Calculated properties

crystal; space group; method; formation energy [eV/atom]
C6H8MnO4; C2/c; r²SCAN+rVV10; -0.65
LaNiAg; Cmcm; DFT-r2SCAN; -0.27
Sc4MgIr2; R-3m; DFT-r2SCAN; -0.70
Li4CaAs2; R-3m; DFT-r2SCAN; -0.99